Computed values

compound & space group & theory & result \\
\hline
VBiSr$_2$O$_6$ & Cmc2$_1$ & r2SCAN shifted to the HSE06 gap & refractive index at 589 nm (along a) 2.01; refractive index at 589 nm (along b) 1.96; refractive index at 589 nm (along c) 2.08 \\
LiCs$_2$AsS$_4$ & Fddd & r2SCAN+rVV10 shifted to the HSE06 gap & refractive index at 589 nm (along a) 2.03; refractive index at 589 nm (along b) 2.01; refractive index at 589 nm (along c) 2.00 \\
TiRb$_3$Br$_7$ & Cm & r2SCAN+rVV10 shifted to the HSE06 gap & refractive index at 589 nm (at 6° from c) 2.02; refractive index at 589 nm (along b) 2.13; refractive index at 589 nm (nearly perpendicular to the bc plane) 2.14 \\
VMgRbCl$_6$ & C2 & r2SCAN+U+rVV10 shifted to the HSE06 gap & refractive index at 589 nm (at 23° from c) 1.70; refractive index at 589 nm (at 23° from a) 1.72; refractive index at 589 nm (along b) 1.72 \\
NaScC$_2$N$_4$ & Pbcn & r2SCAN shifted to the HSE06 gap & refractive index at 589 nm (along a) 2.51; refractive index at 589 nm (along b) 1.78; refractive index at 589 nm (along c) 1.77 \\
LaCaSbTe & R3m & r2SCAN+rVV10 shifted to the HSE06 gap & refractive index at 589 nm (across c) 3.72; refractive index at 589 nm (along c) 3.64 \\
Cu5Mn2O10 & P-1 & r2SCAN+U shifted to the HSE06 gap & refractive index at 589 nm (at 45° from c) 2.56; refractive index at 589 nm (at 38° from b) 2.66; refractive index at 589 nm (at 40° from a) 2.98 \\
CsAg2BiS3 & P21/c & r2SCAN+rVV10 shifted to the HSE06 gap & refractive index at 589 nm (perpendicular to the bc plane) 3.04; refractive index at 589 nm (along c) 3.26; refractive index at 589 nm (along b) 3.29 \\
AlBa$_2$SbS$_5$ & Pnma & r2SCAN+rVV10 shifted to the HSE06 gap & refractive index at 589 nm (along a) 2.41; refractive index at 589 nm (along b) 2.51; refractive index at 589 nm (along c) 2.45 \\
NpCaLi$_2$Br$_8$ & P$\bar{1}$ & r2SCAN+rVV10 shifted to the HSE06 gap & refractive index at 589 nm (at 47° from b) 1.84; refractive index at 589 nm (at 26° from c) 1.89; refractive index at 589 nm (at 36° from a) 1.92 \\
Ba3Si6O9N4 & P3 & r2SCAN shifted to the HSE06 gap & refractive index at 589 nm (across c) 1.77; refractive index at 589 nm (along c) 1.76 \\
strontium hafnium sulfide (SrHfS$_3$) & Pmc2$_1$ & r2SCAN shifted to the HSE06 gap & refractive index at 589 nm (along a) 3.07; refractive index at 589 nm (along b) 3.17; refractive index at 589 nm (along c) 3.17 \\
β-AgVO3 & C2/m & r2SCAN shifted to the HSE06 gap & refractive index at 589 nm (along b) 2.35; refractive index at 589 nm (at 18° from c) 2.37; refractive index at 589 nm (at 14° from a) 2.56 \\
Li2InVF6 & P1 & r2SCAN+U shifted to the HSE06 gap & refractive index at 589 nm (at 44° from b) 1.60; refractive index at 589 nm (at 54° from b) 1.63; refractive index at 589 nm (at 24° from c) 1.64 \\
ZrRbCsCl$_6$ & P$\bar{3}$1c & r2SCAN+rVV10 shifted to the HSE06 gap & refractive index at 589 nm (across c) 1.70; refractive index at 589 nm (along c) 1.69 \\
CuAl5Te8 & C2 & r2SCAN+rVV10 shifted to the HSE06 gap & refractive index at 589 nm (along c) 3.06; refractive index at 589 nm (along a) 3.09; refractive index at 589 nm (along b) 3.11 \\